Compound	Symmetry	Case	Method	Result
rhombohedral CsTl(NO3)2	R3m	gap: HSE06, wavelength: 589, thickness: 500	r²SCAN with independent particles and HSE06's gap, at 589 nm	refractive index at 589 nm 1.67; birefringence at 589 nm 0.251
monoclinic Tc5Pt3B	Cm	-	r²SCAN	volume 14 Å³ per atom
BaAlSiH	P-3m1	-	r²SCAN+D3	magnetic moment 0.0 μB per atom
trigonal HgAs2O6	P-31m	-	r²SCAN, of the electrons alone, at long wavelengths	refractive index 2.086; birefringence 0.054